First-principles data

r2SCAN+rVV10 predicts that the reaction [C5H7O2]* + HfCpCl3 → Cl* + [C5H7O2]Hf(C5H5)Cl2* (HfCpCl3 = trichloro(cyclopentadienyl)hafnium) at a full inhibitor layer of acetylacetone (enol) (bound by Hacac + OH* → C5H7O2* + H2O; 3.3 per nm²) on a-HfO2 (6.7 OH/nm²) (1.19 nm² supercell) (remark: not checked against measurements; in the adsorbed product the ligand only bridges to the surface; one patch of a glass that a learned potential made) has a reaction energy (from the separated reactants to the adsorbed products) of -0.15 eV.